Simulation summary

Al2PAs in Pm was studied in PET-OMat-S (machine-learned potential), where its lowest optical phonon at the zone centre (negative if imaginary) equals 68.81 cm⁻¹.

Within SevenNet-0 (machine-learned potential), Pb2LaTaO6 in Amm2 is found to have a lowest optical phonon at the zone centre (negative if imaginary) of 35.06 cm⁻¹.

O<sub>2</sub>SnZn in P3m1, no. 156 was studied in r2SCAN, where its lowest optical phonon at the zone centre (negative if imaginary) equals 57.85 cm⁻¹.

Within r2SCAN, Sc5AlN6 in P4/mmm is found to have a lowest optical phonon at the zone centre (negative if imaginary) of -136.7 cm⁻¹.

Within r2SCAN, AgCdMg<sub>2</sub> in Fm-3m, no. 225 (at 8 GPa) is found to have a lowest optical phonon at the zone centre (negative if imaginary) of 103.0 cm⁻¹.

Al<sub>5</sub>Nb<sub>3</sub> in Pmmm, no. 47 was studied in MACE-MPA-0 (machine-learned potential), where its lowest optical phonon at the zone centre (negative if imaginary) equals 131.8 cm⁻¹.

Within PET-MAD-S 1.6 (machine-learned potential), strontium titanate in Pm-3m, no. 221 (fixed SrZrO<sub>3</sub> cell) is found to have a lowest optical phonon at the zone centre (negative if imaginary) of -364.6 cm⁻¹.

Al<sub>2</sub>AsSb in R3m, no. 160 (shear strain of +3% between the [1-100] and [0001] directions) was studied in PBE+D3(BJ), where its lowest optical phonon at the zone centre (negative if imaginary) equals 57.44 cm⁻¹.

Within SevenNet-l3i5 (machine-learned potential), InBN2 in P3m1 is found to have a lowest optical phonon at the zone centre (negative if imaginary) of 174.7 cm⁻¹.

Ge<sub>4</sub>Si<sub>3</sub>Sn in I-42m, no. 121 (shear strain of +1.2% between the [001] and [110] directions) was studied in SevenNet-0 (machine-learned potential), where its lowest optical phonon at the zone centre (negative if imaginary) equals 85.43 cm⁻¹.

hcp Mg in P63/mmc was studied in PBEsol, where its lowest optical phonon at the zone centre (negative if imaginary) equals 131.9 cm⁻¹.

As<sub>2</sub>BIn<sub>2</sub>P in I-4m2, no. 119 was studied in PBE, where its lowest optical phonon at the zone centre (negative if imaginary) equals 42.93 cm⁻¹.

N<sub>2</sub>NbZr in P-6m2, no. 187 ((0001) biaxial strain, ε = +0.5%) was studied in PBEsol, where its lowest optical phonon at the zone centre (negative if imaginary) equals 161.1 cm⁻¹.

BaFeH<sub>6</sub>Sr in F-43m, no. 216 was studied in SevenNet-0 (machine-learned potential), where its lowest optical phonon at the zone centre (negative if imaginary) equals 85.63 cm⁻¹.

Within LDA, LiN<sub>3</sub>Si<sub>2</sub> in Cmc2<sub>1</sub>, no. 36 is found to have a lowest optical phonon at the zone centre (negative if imaginary) of 256.1 cm⁻¹, a mean electronic relative permittivity of 4.297 and a long-wavelength refractive index (mean over directions) of 2.073.

CdO<sub>2</sub>Zn in R3m, no. 160 (biaxially strained by +2% in the (0001) plane, cell otherwise fixed) was studied in PBE, where its lowest optical phonon at the zone centre (negative if imaginary) equals 66.07 cm⁻¹.

PtSe<sub>4</sub>Zr in P2/c, no. 13 ((100) biaxial strain, ε = +1%) was studied in PBE+D3(BJ), where its lowest optical phonon at the zone centre (negative if imaginary) equals -45.63 cm⁻¹.

O<sub>6</sub>RuSr<sub>2</sub>Ti in I4/m, no. 87 was studied in MACE-MPA-0 (machine-learned potential), where its lowest optical phonon at the zone centre (negative if imaginary) equals 15.19 cm⁻¹.

Within PET-OMat-S (machine-learned potential), MoN<sub>2</sub>Ti in P-3m1, no. 164 is found to have a lowest optical phonon at the zone centre (negative if imaginary) of 192.0 cm⁻¹.

Within MACE-MPA-0 (machine-learned potential), LiNaNbO<sub>6</sub>Ta in C2, no. 5 is found to have a lowest optical phonon at the zone centre (negative if imaginary) of 51.27 cm⁻¹.

Within PET-OMAD-S (machine-learned potential), N<sub>5</sub>Nb<sub>4</sub>Ta in R-3m, no. 166 is found to have a lowest optical phonon at the zone centre (negative if imaginary) of 83.41 cm⁻¹.

In<sub>2</sub>N<sub>5</sub>Sc<sub>3</sub> in I4/mmm, no. 139 was studied in PBEsol, where its lowest optical phonon at the zone centre (negative if imaginary) equals 107.3 cm⁻¹.

Mg<sub>3</sub>S<sub>2</sub>Se in P3m1, no. 156 was studied in PBEsol, where its lowest optical phonon at the zone centre (negative if imaginary) equals 53.50 cm⁻¹.

Within MACE-MPA-0 (machine-learned potential), HfSnTiN3 in P3m1 is found to have a lowest optical phonon at the zone centre (negative if imaginary) of -56.08 cm⁻¹.